DFT results

crystal; space group; system; method; V/N [Å³/atom]
Eu2AgInAs2H2; P-4m2, No. 115; -; DFT (r2SCAN); 19
Na2Mg3Te4; Pm, No. 6; -; DFT (r2SCAN); 31
TlGe2Te3; P-31m, No. 162; -; r²SCAN+rVV10; 33
La2Au6Cd; Fmmm, No. 69; no spin; DFT (r2SCAN); 22
FeRu3Si4; R-3m, No. 166; -; DFT (r2SCAN); 12
MgHf3CN3; Pm-3m, No. 221; -; DFT (r2SCAN); 12
HfTeO5; C2/c, No. 15; -; DFT (r2SCAN); 12
CsHgInSe3; C2/c, No. 15; -; DFT (r2SCAN); 34
Zn2GeSe4; I-42m, No. 121; -; DFT (r2SCAN); 25
MgCoCrO4; Imma, No. 74; -; r²SCAN+U; 10
SnBi8Se; R-3m, No. 166; -; r²SCAN+rVV10; 32
Pb4ZrTi3O12; I4mm; -; hybrid DFT (HSE06); 14